| Compound | Symmetry | Case | observed | Functional | Remark | Result |
|---|---|---|---|---|---|---|
| CsCl-type CoSi | Pm-3m | (110) surface, 11.7 Å film | - | GGA-PBEsol | - | surface energy 1.12 J/m² |
| GeBiSbTe₄ | R3m, No. 160 | 2D sheet, 2-layer slab | bulk GeBiSbTe4 (trigonal, R-3m): band gap = 0.2 eV | r2SCAN+rVV10 | - | computed band gap 0.60 eV |
| Ge₃Si₅ | Pm, No. 6 | - | - | GFN1-xTB (tight binding) | - | bulk modulus 79 GPa |
| WMoS₂Se₂ | Cm, No. 8 | 2D sheet, 1-layer-thick film | - | r2SCAN+D3(BJ) | - | mean electron effective mass 0.42 electron masses |
| NiFe | R-3m | (11-20) surface, 6.3 Å film | - | GGA-PBE | - | surface energy 2.19 J/m² |
| half-Heusler YAuSn | - | (110)-oriented surface, d_slab = 9.4 Å | - | GGA-PBE | - | work function 3.82 eV |
| W₅S₄Se₂Te₄ | Cm, No. 8 | - | - | PET-OMat-S+D3(BJ) (machine-learned potential) | - | bulk modulus 53 GPa |
| PdCo₂Si₆ | P3̄m1, No. 164 | (101̄1)-oriented surface, d_slab = 9.3 Å | - | GGA-PBE | doubtful: it includes the strain energy of another functional's geometry | surface energy 1.12 J/m² |
| B2NP | P3m1 | (11-20) surface, 4.3 Å film | - | DFT-LDA | doubtful: it includes the strain energy of another functional's geometry | surface energy 0.93 J/m² |
| LaPd2As2 | I4/mmm | (100) surface, 12.7 Å film | - | DFT-LDA | - | work function 4.08 eV |
| CoPtAl₂ | P2₁, No. 4 | (001)-oriented surface, d_slab = 4.7 Å | - | GGA-PBEsol | - | density of states within about 0.2 eV of the Fermi level 0.772 states/eV per atom; spin polarisation near the Fermi level -25.86 %; largest spin moment on one atom 0.827 μB |
| La₄N₂S₃ | Pnnm, No. 58 | (100)-oriented surface, d_slab = 13.6 Å | - | HSE03 | - | electron affinity 2.37 eV |